DFT results

According to optB88-vdW//rev-vdW-DF2, Si2H6 adsorbed on Ru(10-15) precovered with 5.9 Si per nm² (1.35 nm² cell) (remark: the same calculation in rev-vdW-DF2 missed its lab check on clean surfaces; an adsorbate has partly split; an adsorbed state may be short-lived; it may split as it lands) has a binding energy to the surface (negative if bound) of -3.11 eV.